Simulation summary

Crystal & System & Method & Remark & Result \\
\hline
In-Ga-Zn oxide (amorphous, 4:2:3 metal atomic ratio) & O atom (neighbours Ga at 1.90 Å (which has 3 O), In at 2.07 Å (5 O), In at 2.33 Å (6 O), In at 2.40 Å (5 O); 2.42 Å from the defect) at an O vacancy (charge 0; the missing O was bonded to 2 In and 1 Ga; nearest metals Ga at 1.6 Å, In at 1.8 Å, In at 1.9 Å, In at 3.1 Å and Ga at 3.3 Å) & LAK ΔSCF on r2SCAN geometries & not checked against measurements; a learned potential made the glass & core-level O 1s binding-energy shift (relative to its element's mean in the defect-free film) 0.33 eV \\
Ta(HI)(NH)I* dissociation into Ta(NH)I* + HI* on the nitrogen-terminated (101̄1) surface of ε-TaN & - & optB88-vdW//rev-vdW-DF2 & the same calculation in rev-vdW-DF2 missed its lab check & activation barrier from the adsorbed reactant 0.12 eV \\
tetragonal (P42/nmc) HfO2 with Y on 12.5% of the cation sites and compensating vacancies on 3.12% of the O sites, with the dopants filling adjacent cation planes in turn, normal to the polar phase's a axis & stress-free, Hf28Y4O62 cell & r2SCAN+rVV10 & not checked against measurements; the tetragonal cell is distorted, and is tetragonal only on average & mean optical permittivity 4.62 \\
3C-SiC & C vacancy, defects of charge +2 at 1×10²⁰ cm⁻³, 300 K, single-mode relaxation time approximation, no scattering by free electrons or holes & HSE06 (partly with r2SCAN force constants) + T-matrix and Boltzmann transport & the same calculation in r2SCAN missed its lab check on dopants that give free carriers; the defect's scattering is probably a little low; may not be converged in the phonon mesh; from a small supercell, whose images affect the defect strongly; a lower structure may have been missed; this charge state may not be the stable one & phonon frequency (below which 50% of the heat is carried) 2.1 THz; phonon mean free path (below which 50% of the heat is carried) 2700 nm \\